SrCaBiAmO6 (space group P-1)
functional: r2SCAN meta-GGA
nearest neighbours (Am–O): 2.12 Å
nearest neighbours (Bi–O): 2.29 Å
nearest neighbours (Ca–O): 2.33 Å
nearest neighbours (Sr–O): 2.50 Å

orthorhombic K$_2$LiBi (space group Cmcm)
functional: r²SCAN+rVV10
nearest neighbours (Li–Bi): 2.74 Å
nearest neighbours (K–K): 3.59 Å

tetragonal Y$_2$Ir$_4$Ga$_3$Sn (space group P$\bar{4}$m2)
functional: r2SCAN meta-GGA
nearest neighbours (Ir–Ga): 2.43 Å
nearest neighbours (Ir–Sn): 2.59 Å
nearest neighbours (Y–Ir): 3.15 Å

hexagonal Ca$_2$Mg$_3$Cd (space group P6$_3$/mmc)
functional: r2SCAN meta-GGA
nearest neighbours (Mg–Cd): 3.04 Å
nearest neighbours (Ca–Mg): 3.54 Å

tetragonal ScNiRh$_2$ (space group P4/mmm)
functional: r2SCAN meta-GGA
nearest neighbours (Ni–Rh): 2.68 Å
nearest neighbours (Sc–Rh): 2.68 Å

triclinic NaLiB$_2$N$_2$H$_{10}$ (space group P$\bar{1}$)
functional: r²SCAN+rVV10
nearest neighbours (N–H): 1.02 Å
nearest neighbours (B–H): 1.23 Å
nearest neighbours (Li–H): 2.02 Å
nearest neighbours (Na–H): 2.25 Å

rhombohedral Ra$_4$LuMn$_3$O$_{12}$ (space group R$\bar{3}$m)
functional: r²SCAN+U
nearest neighbours (Mn–O): 1.86 Å
nearest neighbours (Lu–O): 2.19 Å
nearest neighbours (Ra–O): 2.91 Å

orthorhombic YbFeB$_4$ (space group Pbam)
functional: r2SCAN meta-GGA
nearest neighbours (B–B): 1.71 Å
nearest neighbours (Fe–B): 2.19 Å
nearest neighbours (Yb–B): 2.53 Å

monoclinic Li$_2$MnCrSe$_4$ (space group P2/m)
functional: r2SCAN meta-GGA
nearest neighbours (Cr–Se): 2.55 Å
nearest neighbours (Mn–Se): 2.59 Å
nearest neighbours (Li–Se): 2.73 Å

monoclinic C$_6$H$_{13}$Cl$_2$Fe$_2$NO$_{11}$ (space group Cc)
functional: r²SCAN+U+rVV10
nearest neighbours (H–O): 0.97 Å
nearest neighbours (N–H): 1.03 Å
nearest neighbours (H–C): 1.09 Å
nearest neighbours (C–O): 1.24 Å
nearest neighbours (Fe–O): 1.93 Å
nearest neighbours (Fe–Cl): 2.28 Å

monoclinic KHgAsSe$_3$ (space group P2$_1$/m)
functional: r²SCAN+rVV10
nearest neighbours (As–Se): 2.38 Å
nearest neighbours (Hg–Se): 2.64 Å
nearest neighbours (K–Se): 3.30 Å

HfTi6Nb (space group Amm2)
functional: r2SCAN meta-GGA
nearest neighbours (Ti–Nb): 2.78 Å
nearest neighbours (Ti–Ti): 2.78 Å
nearest neighbours (Hf–Ti): 2.85 Å

cubic MnCoNiGe (space group F$\bar{4}$3m)
functional: r2SCAN meta-GGA
nearest neighbours (Co–Ge): 2.50 Å
nearest neighbours (Mn–Co): 2.50 Å
nearest neighbours (Mn–Ni): 2.50 Å

BaAg2O2 (space group I41/amd)
functional: r2SCAN meta-GGA
nearest neighbours (Ag–O): 2.08 Å
nearest neighbours (Ba–O): 2.58 Å

Rh4Ir5 (space group I4/mmm)
functional: r2SCAN meta-GGA
nearest neighbours (Rh–Ir): 2.68 Å

monoclinic Bi2 K2 S6 U1 (space group C2/m)
functional: r²SCAN+rVV10
nearest neighbours (U–S): 2.70 Å
nearest neighbours (Bi–S): 2.80 Å
nearest neighbours (K–S): 3.19 Å

monoclinic Y$_2$AgIn$_2$ (space group C2/m)
functional: r2SCAN meta-GGA
nearest neighbours (Ag–In): 2.72 Å
nearest neighbours (Y–In): 3.17 Å

Pd6Al2P (space group P-62m)
functional: r2SCAN meta-GGA
nearest neighbours (Pd–P): 2.39 Å
nearest neighbours (Pd–Al): 2.54 Å

KMnClF2 (space group P4/mmm)
functional: r²SCAN+U
nearest neighbours (Mn–F): 2.12 Å
nearest neighbours (Mn–Cl): 2.54 Å
nearest neighbours (K–Cl): 3.00 Å

Y3ScC2Se2 (space group P3m1)
functional: r2SCAN meta-GGA
nearest neighbours (Sc–C): 2.45 Å
nearest neighbours (Y–C): 2.51 Å
nearest neighbours (Sc–Se): 2.80 Å
nearest neighbours (Y–Se): 2.93 Å

trigonal RbLiCeBr$_6$ (space group P$\bar{3}$1c)
functional: r²SCAN+rVV10
nearest neighbours (Li–Br): 2.74 Å
nearest neighbours (Ce–Br): 2.79 Å
nearest neighbours (Rb–Br): 3.36 Å

Sc4AgZn3 (space group P4/mmm)
functional: r2SCAN meta-GGA
nearest neighbours (Sc–Zn): 2.88 Å
nearest neighbours (Sc–Ag): 2.95 Å

NaLiPaTe3 (space group Cmcm)
functional: r²SCAN+rVV10
nearest neighbours (Li–Te): 2.71 Å
nearest neighbours (Pa–Te): 3.08 Å
nearest neighbours (Na–Te): 3.28 Å

hexagonal Sc$_4$InGeN$_2$ (space group P$\bar{6}$m2)
functional: r2SCAN meta-GGA
nearest neighbours (Sc–N): 2.23 Å
nearest neighbours (Sc–Ge): 2.86 Å
nearest neighbours (Sc–In): 3.14 Å

rhombohedral Cs$_3$Dy$_3$PaS$_8$ (space group R$\bar{3}$m)
functional: r²SCAN+rVV10
nearest neighbours (Pa–S): 2.74 Å
nearest neighbours (Dy–S): 2.75 Å
nearest neighbours (Cs–S): 3.49 Å

tetragonal ScTiGa$_2$ (space group P4/mmm)
functional: r2SCAN meta-GGA
nearest neighbours (Ga–Ga): 2.89 Å
nearest neighbours (Sc–Ti): 2.89 Å

tetragonal BaSr$_2$CaRh (space group P4/mmm)
functional: r2SCAN meta-GGA
nearest neighbours (Ca–Rh): 2.88 Å
nearest neighbours (Sr–Rh): 3.00 Å
nearest neighbours (Ba–Sr): 4.16 Å

orthorhombic La$_2$Pd$_8$B (space group Amm2)
functional: r2SCAN meta-GGA
nearest neighbours (Pd–B): 2.04 Å
nearest neighbours (Pd–Pd): 2.66 Å
nearest neighbours (La–Pd): 2.94 Å

rhombohedral Sc$_2$Ni$_3$Rh (space group R$\bar{3}$m)
functional: r2SCAN meta-GGA
nearest neighbours (Ni–Ni): 2.42 Å
nearest neighbours (Ni–Rh): 2.51 Å
nearest neighbours (Sc–Rh): 2.85 Å

tetragonal HfPdPt$_2$ (space group P4/mmm)
functional: r2SCAN meta-GGA
nearest neighbours (Hf–Pt): 2.82 Å
nearest neighbours (Pd–Pt): 2.82 Å

tetragonal NaMgZnF$_6$ (space group P4$_2$nm)
functional: r2SCAN meta-GGA
nearest neighbours (Zn–F): 1.94 Å
nearest neighbours (Mg–F): 1.98 Å
nearest neighbours (Na–F): 2.18 Å

trigonal PbIr$_2$O$_6$ (space group P$\bar{3}$1m)
functional: r2SCAN meta-GGA
nearest neighbours (Ir–O): 1.96 Å
nearest neighbours (Pb–O): 2.48 Å